First-principles data

trigonal CaGe2 in No. 164 was studied in DFT (PBEsol), where its elastic Debye temperature equals 294.9 K. Na3AsS3 in R3c was studied in DFT (PBEsol), where its elastic Debye temperature equals 269.4 K. cubic CsMnH3 in No. 221 was studied in SevenNet-0 (machine-learned potential), where its elastic Debye temperature equals 357.3 K. Within DFT (PBE), cubic Mn3Pt in No. 221 (remark: not the ground state) is found to have an elastic Debye temperature of 538.3 K. Within AM05, wurtzite GaAs is found to have an elastic Debye temperature of 330.4 K. As measured, GaAs (F-43m) has a Debye temperature of 362 K (273.2 K, calorimetric). zinc-blende FeO (on the lattice of ZnO) was studied in DFT (PBEsol), where its elastic Debye temperature equals 192.9 K. In the lab, unstrained FeO (cubic, Fm-3m) shows a Debye temperature of 494 K (298 K, from elastic constants, Fe1-xO, velocity of sound). rhombohedral ZrSi5N8 in No. 166 was studied in GFN1-xTB (tight binding), where its elastic Debye temperature equals 915.5 K. tetragonal Li4CaSe2I2 in No. 123 was studied in DFT (PBEsol), where its elastic Debye temperature equals 204.7 K. TiSiO4 in F-43m was studied in AM05, where its elastic Debye temperature equals 456.8 K. monoclinic B3Al5N8 in No. 6 was studied in SevenNet-0 (machine-learned potential), where its elastic Debye temperature equals 913.0 K. rhombohedral Ti2Si3C5 in No. 160 was studied in DFT (PBEsol), where its elastic Debye temperature equals 695.4 K. Within DFT (PBE), wurtzite AlAs in No. 186 is found to have an elastic Debye temperature of 381.6 K. Measurements on AlAs (sphalerite, F-43m) find a Debye temperature of 417 K. Within DFT (PBE), B2 NiAl in Pm-3m is found to have an elastic Debye temperature of 507.7 K. Within DFT (PBEsol), Ag2TaNbO6 in R-3 is found to have an elastic Debye temperature of 423.7 K. orthorhombic SrPbIr2O6 in No. 31 was studied in SevenNet-l3i5 (machine-learned potential), where its elastic Debye temperature equals 328.9 K. tetragonal CdSnAs2 in No. 115 was studied in revPBE, where its elastic Debye temperature equals 215.7 K. In experiments on CdSnAs2 (I-42d), the Debye temperature is 223 K (from elastic constants).